Simulation summary

We ran r²SCAN+rVV10//rev-vdW-DF2 on the reaction HBr* → Br* + H* on Mo(110) precovered with 6.2 Br per nm² (1.12 nm² cell) (remark: the same calculation in rev-vdW-DF2 missed its lab check on clean surfaces' barriers; the saddle is mainly another motion than the bond's breaking) and found that its activation barrier from the adsorbed reactant is 0.06 eV and its reverse activation barrier from the separately adsorbed products is 2.49 eV. When the reaction Ir(acac)(CO)2* → Ir(CO)2* + acac* on Ir(111) precovered with 1.2 acac per nm² (1.61 nm² cell, acac: acetylacetonate) is calculated with RPBE//rev-vdW-DF2 (remark: the saddle has no imaginary mode on a rigid slab; DFT didn't follow the whole path), the activation barrier from the adsorbed reactant is 1.49 eV, the energy of the transition state relative to the gas-phase reactant is 1.16 eV and the energy of the transition state less that on the clean surface, both relative to the gas is 0.66 eV. When Ru(C2H5)(CO)2* → Ru(C2H5)(CO)* + CO* on Ru(10-11) is calculated with r²SCAN+rVV10//rev-vdW-DF2 (remark: the same calculation in rev-vdW-DF2 missed its lab check), the activation barrier from the adsorbed reactant is 0.12 eV. We ran rev-vdW-DF2 on the elementary step AlHCl* + * → AlH* + Cl* on Rh(111) (remark: this method missed its lab check; a bond is so stretched that an adsorbate may be little more than its pieces; the barrier may be far too high, as the path may not begin at the reactant's lowest pose) and found that its activation barrier from the adsorbed reactant is 0.96 eV. When the dissociation of adsorbed SiH2CH3 into adsorbed SiHCH3 and H on the Co/Si-terminated CoSi2(110) surface is calculated with rev-vdW-DF2 (remark: this method missed its lab check), the activation barrier from the adsorbed reactant is 0.17 eV. When the elementary step CH2* → CH* + H* on the Si-terminated (011) surface of IrSi (axes b < a < c) is calculated with r²SCAN+rVV10//rev-vdW-DF2 (remark: the same calculation in rev-vdW-DF2 missed its lab check), the activation barrier from the adsorbed reactant is 1.27 eV. We ran r²SCAN+rVV10//rev-vdW-DF2 on cyclo[CH(SiH)CHCHCHCH]* → cyclo[CH(Si)CHCHCHCH]* + H* on Si-terminated tetragonal MoSi2(112) (remark: the same calculation in rev-vdW-DF2 missed its lab check; the surface itself rearranges; the barrier may be too low, as DFT didn't follow the whole path) and found that its activation barrier from the adsorbed reactant is 0.73 eV. We ran r²SCAN+rVV10//rev-vdW-DF2 on the reaction cyclo[CH(Si)CHCHCHCH]* → (Cp)* + Si* on Co/Si-terminated CoSi(100) (remark: the same calculation in rev-vdW-DF2 missed its lab check; the slab's lower magnetic state isn't used) and found that its activation barrier from the adsorbed reactant is 0.38 eV. When the surface reaction B2_ads → 2 B_ads at the Al/Sc-terminated (111) surface of Al3Sc is calculated with optB88-vdW//rev-vdW-DF2 (remark: the same calculation in rev-vdW-DF2 missed its lab check; the surface itself rearranges; an adsorbed atom has sunk below the surface; the saddle has no imaginary mode on a rigid slab), the activation barrier from the adsorbed reactant is 2.67 eV. When the dissociation of adsorbed CH3NH2 into adsorbed CH3NH and H on the Al/Ir-terminated IrAl(110) surface is calculated with RPBE//rev-vdW-DF2, the activation barrier from the adsorbed reactant is 1.03 eV and the energy of the transition state relative to the gas-phase reactant is 0.51 eV. When Ta(NH3)Cl4* → Ta(NH3)Cl3* + Cl* on the N-terminated ε-TaN(10-11) surface is calculated with rev-vdW-DF2 (remark: this method missed its lab check; the saddle is mainly another motion than the bond's breaking), the activation barrier from the adsorbed reactant is 0.17 eV. We ran optB88-vdW//rev-vdW-DF2 on SiBr2I2_ad → SiBrI2_ad + Br_ad on TiSi2(021) (C49 phase, Si termination, axes b > c > a) (remark: the same calculation in rev-vdW-DF2 missed its lab check; the path may rise further; only an estimate, as no saddle converged; the top lies below the separated reactants or products) and found that its activation barrier from the adsorbed reactant is -0.04 eV and its energy of the transition state relative to the gas-phase reactant is -0.73 eV.